DFT results

| Formula | Space group | Method | Remark | Alloy formation enthalpy from the Pm-3m parent compounds Sr3SnO and Pb3SnO [meV atom⁻¹] |
|---|---|---|---|---|
| SrPb2SnO | P4/mmm | r²SCAN | doubtful: the cell and its end members may not have kept one structure | -91.47 |
| OPbSnSr2 | #123 | LDA | doubtful: it includes the strain energy of another functional's geometry | -80.20 |